Calculated properties

Q: What does r2SCAN give for ScW in P4/nmm, no. 129?
A: The electron-phonon resistivity at 300 K is 21.7 μΩ·cm.

Task: estimate the PBEsol result for W₂Rh₂CuAl₃ in P4mm, no. 99.
Answer: electron-phonon resistivity at 300 K 50.6 μΩ·cm

Q: What does PBEsol give for Ag2Au in Cmcm?
A: The electron-phonon resistivity at 300 K is 2.9 μΩ·cm.

Q: What does PBEsol give for W₂RuNi in P4/mmm, no. 123?
A: The electron-phonon resistivity at 300 K is 13.4 μΩ·cm.

Task: estimate the r2SCAN result for PdAg3 in Pm-3m.
Answer: electron-phonon resistivity at 300 K 2.2 μΩ·cm

Task: estimate the PBEsol result for TiMo2VSi4 in Pmm2.
Answer: electron-phonon resistivity at 300 K 23.8 μΩ·cm

Task: estimate the r2SCAN result for WRu₅ in P6̄2m, no. 189.
Answer: electron-phonon resistivity at 300 K 16.2 μΩ·cm

Q: What does r2SCAN give for PdRh₃ in P6̄m2, no. 187?
A: The electron-phonon resistivity at 300 K is 16.6 μΩ·cm.

Q: What does r2SCAN give for CaMgAg4 in F-43m?
A: The electron-phonon resistivity at 300 K is 11.9 μΩ·cm.

Q: What does r2SCAN give for HfTaNbIr in F4̄3m, no. 216?
A: The electron-phonon resistivity at 300 K is 23.4 μΩ·cm.

Q: What does r2SCAN give for WAl₂ in Cmcm, no. 63?
A: The electron-phonon resistivity at 300 K is 32.6 μΩ·cm.

Task: estimate the r2SCAN result for ZrTa₂GaC₂ in P6₃mc, no. 186.
Answer: electron-phonon resistivity at 300 K 33.5 μΩ·cm

Task: estimate the r2SCAN result for RhPd in P3̄m1, no. 164.
Answer: electron-phonon resistivity at 300 K 16.3 μΩ·cm

Task: estimate the PBEsol result for YTiPO in P4/nmm (on the lattice of YRuPO).
Answer: electron-phonon resistivity at 300 K 37.7 μΩ·cm

Q: What does r2SCAN give for TiZrCN in R3m, no. 160 (lattice parameters set to HfZrCN values)?
A: The electron-phonon resistivity at 300 K is 30.1 μΩ·cm.

Task: estimate the r2SCAN result for RuIr₂ in P3̄m1, no. 164.
Answer: electron-phonon resistivity at 300 K 7.3 μΩ·cm

Task: estimate the PBEsol result for Ca2AuGa in Fm-3m.
Answer: electron-phonon resistivity at 300 K 13.9 μΩ·cm

Task: estimate the PBEsol result for ZrNb₃C₄ in Cmmm, no. 65.
Answer: electron-phonon resistivity at 300 K 21.9 μΩ·cm

Task: estimate the PBEsol result for TaWRu₄Ir₂ in C2/m, no. 12.
Answer: electron-phonon resistivity at 300 K 10.4 μΩ·cm

Task: estimate the r2SCAN result for TiNbCN in R3̄m, no. 166.
Answer: electron-phonon resistivity at 300 K 30.8 μΩ·cm

Task: estimate the r2SCAN result for Cu₅In in P6̄2m, no. 189.
Answer: electron-phonon resistivity at 300 K 4.5 μΩ·cm

Task: estimate the PBEsol result for Y₂PtAu in Amm2, no. 38.
Answer: electron-phonon resistivity at 300 K 19.1 μΩ·cm

Task: estimate the PBEsol result for La2ZnSi in Amm2 (on the lattice of La2AlSi).
Answer: electron-phonon resistivity at 300 K 90.6 μΩ·cm

Q: What does PBEsol give for V₅Ag in Cmmm, no. 65?
A: The electron-phonon resistivity at 300 K is 35.3 μΩ·cm.